Crystal  Space group  System  Theory  Remark  Result
bare W(110)  -  ordered monolayer of the carboxylic acid C12H25NO2 (R-COOH → RCOO* + ½ H2, R = 11-aminoundecyl)  optB88-vdW on rev-vdW-DF2 geometries  not checked against measurements; a small difference, which magnifies errors; at one density or more, a carboxylate has bent over, and binds through its carbon too  reaction energy per added molecule (on going from 3.54 to 4.04 per nm², negative if favourable) -3.0 eV; reaction energy per added molecule (on going from 4.04 to 4.72 per nm², negative if favourable) -3.9 eV
reaction CH3OH* → CH3* + OH* on Ir(211) precovered with 1.6 (MeCp) per nm²  -  1.82 nm² cell  rev-vdW-DF2  not checked against measurements  reaction energy (each species adsorbed separately) -1.14 eV
cubic InP  F-43m, cubic  Be on In's site at the P core of the perfect 60° dislocation, Burgers vector 1/2⟨110⟩, line along ⟨110⟩, glide plane (111), core structure: glide set, with a 5/7 ring and a single period, one defect per 16.7 Å of line  DFT (r2SCAN)  this method missed its lab check in Si; includes the potential of a charged line, which depends on the cell  binding energy to the dislocation (positive if they attract, Fermi level 63% of the way up the gap, charge +1 at the core and -1 in the bulk) 0.48 eV; binding energy to the dislocation (positive if they attract, charge -1) 0.21 eV
low-density amorphous structure of InGaZnO4 at 4.75 grams per cubic centimetre  -  O atom (neighbours In at 2.06 Å (which has 5 O), In at 2.09 Å (5 O), In at 2.13 Å (6 O)), defect-free, quenched sample 3, rearranged to a lower form, 1 eV broadening, energy scale calibrated to ZnO's measured peak  r²SCAN with half a core hole  such values missed their lab check; a learned potential made the glass  onset of the O K-edge absorption (where the cross-section reaches 0.25 Mb) 530.97 eV; centroid of the O K-edge absorption (over 528 to 548 eV) 538.47 eV; peak energy of the O K-edge absorption (1st of 2 peaks) 533.5 eV; peak energy of the O K-edge absorption (2nd of 2 peaks) 539.7 eV
4H-SiC  -  substitutional Cl impurity at the C site paired with a F interstitial, on the hexagonal site of C, net spin 1 μB at charge +1 and 0 μB at charge 0  DD-r²SCAN  such values missed their lab check  vertical emission energy if radiative (electron capture at charge +1) 0.48 eV; vertical photoionization energy (electron release from charge 0) 1.28 eV; vertical emission energy if radiative (hole capture at charge 0) 2.22 eV; vertical photoionization energy (hole release from charge +1) 3.03 eV
Pt substituted at the Ti position in non-crystalline Ru50Ti50  -  mean over sites  DFT (r2SCAN)  a learned potential made the glass  Bader charge of Pt -1.20 e; Bader volume of Pt 20.0 Å³; magnetic moment of Pt 0 μB; distance from Pt to its nearest atom 2.48 Å
reaction Al(CH3)* → Al* + CH3* on Al/Rh-terminated RhAl(110) precovered with 15.8 Al per nm²  -  1.01 nm² cell  RPBE//rev-vdW-DF2  -  energy of the transition state less that on the clean surface, both relative to the gas 0.41 eV
hexagonal GaN  -  substitutional Mo impurity at the Ga site, charge +1, spin 1, about C3v symmetry, nucleus: N with 4 Ga at 1.93 to 1.96 Å, 4.49 Å from the atom with the most spin, mean of 6 alike  r²SCAN on HSE06 geometries  -  quadrupole coupling eQVzz/h of ¹⁴N -0.07 MHz; net spin on the atom (in its Voronoi cell) 0.003 electrons